First-principles data

PBEsol run on Ga2SiO5 (Cmcm, no. 63) finished: average electronic part of the relative permittivity = 3.744, n_avg (long-wavelength limit, mean over directions) = 1.935
LDA run on Cu3Sc2 (I4/mmm, no. 139) finished: calculated band gap E_g = 0.00 eV